Simulation summary

According to AFQMC on cohesion (with the RPA's size correction), BaP10Si7 (space group No. 1) has an E_coh (AFQMC) of 4.298 eV/atom and a fraction of the cohesive energy due to electron correlation of 47 %. According to DFT-r2SCAN, barium gallium silicide (Ba4Ga3Si) (space group No. 25) has a density of 4.69 g/cc, a decomposition energy ΔE_d (compound minus competing phases) of 35 meV/atom, a cohesive energy (E_coh) of 3.14 eV/atom and an electronic density of states at the Fermi level N(E_F) of 0.40 per eV per atom. According to HSE06+D3, Pb4S4SnTe (space group No. 160) has a formation energy of -0.53 eV/atom. At the DFT-r2SCAN level, a (1 0 3) slab of thorium bismuth nitride (Th3Bi2N2) (space group No. 139) shows a vacuum work function of 3.16 eV.